| formula | symmetry | method | remark | ΔH_mix relative to Pb4SnSeTe4 (Imm2) and Pb4SnSeS4 (Imm2) [meV/atom] |
|---|---|---|---|---|
| Pb4SnSeTeS3 | Imm2 | PET-MAD-S 1.6 (machine-learned potential) | doubtful: the cell and its end members may not have kept one structure | 26.25 |